{"formula": "Sc5Ag4In", "sg": "P4/mmm", "case": "+2.25% biaxial strain in the (001) plane", "xc": "HSE06", "density of states within about 0.2 eV of the Fermi level [states/eV per atom]": 0.537}